Calculated properties

According to DFT (r2SCAN), MgNi2Zn in I4/mmm has an enthalpy of formation of -0.18 eV/atom. At the DFT (r2SCAN) level, CuMn3Cr8Se16 in R3m shows a V/N of 21.2 Å3/atom.